First-principles data

Formula	Space group	System	Method	Remark	Result
amorphous In-Ga-O with In:Ga = 3:1	-	O atom (bonded to 3 In; 2.96 Å from the defect) at an O vacancy (charge 0; the missing O was bonded to 4 In; nearest metals In at 1.9 Å, In at 2.1 Å, In at 2.3 Å, In at 3.0 Å and Ga at 3.2 Å)	r2SCAN	such values missed their lab check; a learned potential made the glass; it may ionize in a larger cell	¹⁷O NMR quadrupolar coupling parameter C_Q 4.91 MHz; EFG asymmetry parameter η 0.68
an isolated pair of neutral Cl and Pd atoms	-	lowest electronic state found, relative to the separate atoms	scalar-relativistic PBE0	not checked against measurements	interaction energy ΔE$_{int}$ at 0.25 Å 8333.7 eV; interaction energy ΔE$_{int}$ at 0.3 Å 5539.4 eV; interaction energy ΔE$_{int}$ at 0.35 Å 3834.3 eV; interaction energy ΔE$_{int}$ at 0.4 Å 2670.3 eV; interaction energy ΔE$_{int}$ at 0.45 Å 1914.3 eV; interaction energy ΔE$_{int}$ at 0.5 Å 1410.3 eV
reconstructed hydroxylated hexagonal La$_2$O$_3$(0001) with OH groups after adsorption of 1.7 HCl/nm²	-	surface area of 1.20 nm² per cell	HSE06//r2SCAN+rVV10	a rebuilt layer, which a real surface needn't reach	vacuum-referenced VBM of the slab's upper half -6.34 eV; lowest empty level of the top half of the slab, measured from vacuum -1.27 eV
monoclinic ZrO$_2$	-	zinc dopant on a zirconium site (Zn$_\text{Zr}$), charge -2, atom: O with 2 Zr at 1.99 to 2.01 Å and 1 Zn at 2.20 Å, 2.2 Å from the defect	r2SCAN	-	ground-state q$_{Bader}$(O) -1.28 e; Δq$_{Bader}$(O) relative to the pristine bulk 0.02 e
W6 cluster adsorbed on clean alpha-MoO$_3$(010)	-	lowest-lying isomer found, unreacted with the support	HSE06+D3(BJ)//r2SCAN+rVV10	the same calculation in r2SCAN+rVV10 missed its lab check; an atom lies within the surface; a larger cell may hold a lower, longer shape; rests on an intact structure that is metastable against reacting with the surface; the program warned about an electronic state	energy required to break up into separate 4- and 2-atom clusters on the surface -1.10 eV
otherwise clean Si$_{0.5}$Ge$_{0.5}$(001)-2×1 with its in-plane lattice constant fixed to that of Si (strain −2.0%)	-	reaction PH* → P* + H* (decomposition of an adsorbed fragment; the group's H moves to a surface Ge atom that is bonded to its site) bridging neighbouring atoms of two dimers in one row (Si and Si), A = 2.36 nm² per surface cell	transition-state theory on rev-vdW-DF2//r2SCAN+rVV10	r2SCAN+rVV10 missed its lab check on barriers; one random arrangement of the alloy; the reference surface relaxed to a lower form	log10(k/s⁻¹) at 400 °C 4.5; log10(k/s⁻¹) at 600 °C 6.5; log10(k/s⁻¹) at 800 °C 7.7; log10(k/s⁻¹) at 1000 °C 8.5
clean (110) surface of tungsten	-	reaction Hf(NMe2)4 → C8H23HfN4* + H* (by C-H scission; Hf(NMe2)4 = tetrakis(dimethylamido)hafnium) at a full inhibitor layer of HCOOH (bound by HCOOH → CHO2* + ½ H2; 7.4 per nm²), A = 1.48 nm² per cell	rev-vdW-DF2//r2SCAN+rVV10	not checked against measurements; the inhibitors move aside, over an unknown barrier	transition-state energy relative to the separated reactants 0.30 eV; activation energy from the adsorbed state 1.28 eV; ΔE$_{TS}$, inhibited minus uninhibited surface, each at its best site 3.34 eV; energy change of reaction from isolated reactants to adsorbed products -0.69 eV
α-cristobalite SiO2(101) with 4.9 single silanols per nm²	-	N atom (in C6H20HfN3O3Sn; bonded to 2 C, Sn and Hf) of the adsorbed product of the step Sn-O-H* + Hf(NMe2)4 → Sn-O-Hf(NMe2)3* + HNMe2 (earlier: SnCl4 binds at O-H and loses Cl as HCl, then H2O replaces the grafted group's Cl with OH, releasing HCl (three times)), coverage 0.61 per nm²	HSE06 ΔSCF on r2SCAN+rVV10 geometries	not checked against measurements; the product may have lower forms	N 1s XPS peak shift in binding energy, with N bonded to 2 C and one Hf in vapor-phase Hf(NMe2)4 set to zero 1.65 eV
single Pt atom on free-standing ML 1T-PtSe$_2$ with a top-bottom Se vacancy pair at the shortest possible separation	-	adatom binding site, substrate supercell of 46 atoms	HSE06+rVV10 on r2SCAN+rVV10 geometries	-	ε$_{HOMO}$ relative to E$_{vac}$ on the atom's side -5.70 eV; lowest unoccupied eigenvalue aligned to the electrostatic vacuum potential on the atom's side -4.55 eV
Ta$_3$N$_5$ in the amorphous state	-	reaction Ta-N + H2O → Ta-OH + H-N of one molecule with one Ta-N bond, at one 1.93 Å bond picked for a low transition state and for a low product, with the attacked Ta bonded to 6 N, and the leaving N to 2 Ta at an angle of 145° to the bond, in the product	r2SCAN+rVV10	a learned potential made the glass; other bonds change too; the attacked bond doesn't fully break	distance of the departing nitrogen atom from the attacked tantalum atom 2.06 Å; d(Ta–O) between the attacked atom and the O from the molecule 2.43 Å; d(O_molecule–H_transferred) 2.38 Å; d(N_leaving–H_transferred) 1.03 Å
the gas-phase reaction BH2Me → BH2 + Me	-	-	ωB97M-V//PBE0-D3(BJ)	not checked against measurements	bond dissociation enthalpy, ΔH_298 450.5 kJ/mol; Gibbs free energy of reaction at 298 K and 1 bar 408 kJ/mol; Gibbs free energy of reaction at 500 K and 1 bar 379 kJ/mol; Gibbs free energy of reaction at 700 K and 1 bar 349 kJ/mol
Ta(HBr)NBr$_4$ adsorbed on the nitrogen-terminated (10-11) face of epsilon-phase TaN	-	-	rev-vdW-DF2	this method missed its lab check	E$_{form}$ using solid Ta and HBr, NH$_3$ and H$_2$ gases as references -7.51 eV
diffusion of the Si self-interstitial along the Σ3 (112)[1-10] symmetric tilt grain boundary in fluorite CoSi2	-	-	PBEsol	not checked against measurements; the defect's lowest form includes an antisite, and might come apart	migration energy barrier in the [1-10] direction 0.44 eV; migration energy barrier in the [11-1] direction 1.57 eV; minimum migration barrier over directions, relative to the bulk value -2.34 eV; migration barrier in the easiest direction minus the bulk's, plus the segregation energy -2.66 eV
gas-phase dissociative electron attachment e⁻ + CF2=CFCH=CH2 → CF2CFCHCH + H⁻	-	parent molecule: 1,1,2-trifluoro-1,3-butadiene	ωB97M-V//ωB97X-D3(BJ)	not checked against measurements	thermochemical threshold at 0 K 4.07 eV
SF6 adsorbed on Ru(0001), with a full layer of H in fcc hollows	-	coverage 0.99 per nm², intact	vdW-DF2	not checked against measurements	adsorption energy E$_{ads}$ (negative = exothermic) -0.23 eV
a-Al$_2$O$_3$ with an OH site density of 7.2 sites/nm²	-	reaction [C2F3O2]* + Mo(CO)6 → [C2F3O2]Mo(CO)5* + CO at a full inhibitor layer of CF3COOH (bound by CF3COOH + OH* → C2O2F3* + H2O; 3.6 per nm²), less one molecule per cell,, A = 1.11 nm² per cell	r2SCAN+rVV10	one patch of a glass that a learned potential made; the slab has a lower form	Bader charge on the reacting O atom in the transition state -1.23 e; Bader charge on the reacting Mo atom in the transition state 1.41 e; Bader charge on the reacting C atom in the transition state 1.18 e
electron-impact fragmentation of TaCl$_4$(NH$_2$) gas into the positive ion TaCl$_4$⁺ and the negative ion NH$_2$⁻	-	-	r2SCAN-D4//ωB97X-D3(BJ)	not checked against measurements	thermochemical threshold at 0 K 10.09 eV
amorphous InGaZnO4 (cooled at 270 K/ps)	-	Zn atom (bonded to 5 O; 3.46 Å from the defect) at an O vacancy (charge 0; the missing O was bonded to 2 Ga and 1 Zn; nearest metals Zn at 1.6 Å, Ga at 1.8 Å, Ga at 1.8 Å, Zn at 3.2 Å and In at 3.4 Å)	LAK on r2SCAN geometries	such values missed their lab check; a learned potential made the glass	⁶⁷Zn quadrupole coupling C_Q (eQV_zz/h) -22.9 MHz
isolated neutral Li–Au atom pair	-	pair energy minus the sum of the isolated-atom energies, lowest state found	scalar-relativistic r2SCAN	not checked against measurements	interaction energy ΔE$_{int}$ at 0.125 Å 9760.6 eV; interaction energy ΔE$_{int}$ at 0.15 Å 6928.3 eV; interaction energy ΔE$_{int}$ at 0.2 Å 3831.4 eV; interaction energy ΔE$_{int}$ at 0.25 Å 2349.8 eV; interaction energy ΔE$_{int}$ at 0.3 Å 1548.1 eV; interaction energy ΔE$_{int}$ at 0.35 Å 1061.5 eV
HfO$_2$ with the monoclinic P21/c structure and dual cation substitution by Y (9.38%) and P (9.38%)	-	fully relaxed, single Hf$_{26}$Y$_3$P$_3$O$_{64}$ SQS	r2SCAN+rVV10	-	mass density ρ 8.889 g/cm3; effective IR-active phonon frequency 333 1/cm
the reactant complex of the gas-phase insertion AlH(CH3)2 + SiH2 → AlH(SiH2CH3)(CH3)	-	singlet	PW6B95-D3(BJ)//ωB97X-D3(BJ)	not checked against measurements	enthalpy relative to the separated reactants at 298 K -194.3 kJ/mol
MeCp adsorbed on Ir(111) precovered with 5.6 CO per nm²	-	in-plane cell area 1.61 nm²	rev-vdW-DF2	-	closest C(ads)–Ir(surf) contact 2.15 Å; longest C-C bond length in the adsorbate 1.50 Å
O interstitial in amorphous In-Ga-Zn-O (In:Ga:Zn = 3:2:1)	-	at a site where it rests at charge 0 as a peroxide ion, with O bonded to Ga at 1.93 Å, In at 2.28 Å, and O bonded to In at 2.25 Å, Fermi level at the conduction band minimum, against ½O2	HISS	a learned potential made the glass; not checked against measurements, and a related check on crystals missed; a single hole may be bound too weakly; one site in one model; a lower form of another sort isn't counted	formation energy in charge state -1 0.38 eV
the reaction SiH2I2* → SiH2I* + I* on Si-terminated tetragonal MoSi2(112) precovered with 16.9 Si per nm²	-	1.24 nm² cell	RPBE//rev-vdW-DF2	the surface itself rearranges; the layer rearranges into a lower form than its reference; the layer has a lower arrangement that the search missed; counts from the reactant's rearranged layer	activation barrier for the back reaction starting from separately adsorbed products 1.82 eV
amorphous multicomponent oxide with In, Ga and Zn cations in a mole ratio of 1:1:2	-	O atom (bonded to 2 In, 1 Ga and 1 Zn; 3.35 Å from the defect) at an O vacancy (charge 0; the missing O was bonded to 2 In and 2 Zn; nearest metals Zn at 1.7 Å, In at 1.7 Å, In at 2.3 Å, Zn at 3.0 Å and Ga at 3.5 Å)	HSE06 on r2SCAN geometries	such values missed their lab check; a learned potential made the glass; the structure isn't a minimum in HSE06	¹⁷O NMR quadrupolar coupling parameter C_Q -1.78 MHz
amorphous SiOCN with 11% H (modelled as Si40O40N18C10H14)	-	reaction Si-O + HF → Si-F + H-O of one molecule with one Si-O bond, at one 1.65 Å bond picked for a low transition state, with the attacked Si bonded to 1 O, 2 N and 1 C, and the leaving O to 2 Si at an angle of 121° to the bond	r2SCAN+rVV10	the glass is a bond-switching model; the highest of 2 saddles	zero-point vibrational energy (ZPVE) correction to the saddle-point energy relative to the free molecule and the gas-free glass 0.00 eV
5-atom copper cluster adsorbed on the (2×1)-reconstructed Si(100) surface passivated by one OH and one H per dimer, with all OH aligned on one side of the row	-	unreacted adsorbed state	rev-vdW-DF2	the same calculation in r2SCAN+rVV10 missed its lab check; an atom lies within the surface; rests on an intact structure that is metastable against reacting with the surface; the flat form isn't level	energy of the heaped or upright form less the flat-lying form -0.30 eV
gas-phase reaction ZrCpMe3 → ZrCpMe2 + Me	-	-	a collision-limit estimate on ωB97M(2)//PBE0-D3(BJ)	not checked against measurements	upper bound on log10(k∞/s⁻¹) at 200 °C -15.5; upper bound on log10(k∞/s⁻¹) at 300 °C -9.7; upper bound on log10(k∞/s⁻¹) at 400 °C -5.6
transition state in the aqueous cleavage of the In-N bond of [In(OH)3-NH2]⁻ (a cluster model of InN in an alkali) by acid hydrolysis with H3O⁺	-	3 further explicit waters, etchant at 1 mol/L, hydrolysis; at this point: In-N breaks	B3LYP-D4/C-PCM	-	In–N(leaving group) distance 2.985 Å; magnitude of the unstable-mode frequency 164 1/cm
TS1 structure for attack of H$_3$PO$_4$ on Si(NH$_2$)$_3$-N(CH$_3$)SiH$_3$ (a molecular model of SiCN) leading to Si–N cleavage in water	-	3 further explicit waters, etchant at 1 mol/L, associative path; at this point: Si-O forms and H transfer	ωB97M-V/SMD//B3LYP-D4	-	Wiberg bond order between the central Si and the leaving N 0.81; IAO charge on the central Si atom 1.74 e; net atomic charge of the leaving N from IAO population analysis -1.02 e; WBI of the forming Si–O bond 0.14
an isolated pair of neutral B and Mg atoms	-	lowest electronic state found, relative to the separate atoms	scalar-relativistic LDA	not checked against measurements	interaction energy ΔE$_{int}$ at 0.3 Å 686.6 eV; interaction energy ΔE$_{int}$ at 0.35 Å 492.6 eV; interaction energy ΔE$_{int}$ at 0.4 Å 357.4 eV; interaction energy ΔE$_{int}$ at 0.45 Å 262.0 eV; interaction energy ΔE$_{int}$ at 0.5 Å 194.5 eV; interaction energy ΔE$_{int}$ at 0.6 Å 111.8 eV
β-Si3N4	P63/m	B on Si's site, charge -1, Cs symmetry, local vibrational mode: the 3rd highest of 3, mostly of atoms other than the defect's B, in a phonon gap	HSE06 at r2SCAN's lattice	its lab check passed, but had no case like this; may lie within the host's longitudinal optical band	harmonic vibrational frequency 787 1/cm